Crystal & Case & Theory & Remark & net Bader charge on the reacting F atom at the saddle point [e] & net Bader charge on the reacting Si atom at the saddle point [e] & net Bader charge on the reacting Cl atom at the saddle point [e] \\
\hline
fluorine-terminated m-ZrO$_2$($\bar{1}$11) with a F surface density of 18.0 nm⁻² & ligand transfer F* + SiCl4 → Cl* + SiFCl3, which hands Cl to a top Zr atom (originally bonded to 5 F and 3 O; already with 1 Cl in place of as many F), surface unit cell of 1.33 nm² & r²SCAN+rVV10 & the starting surface has a lower form; the surface is metastable, as it has a lower form & -0.82 & 3.03 & -0.68 \\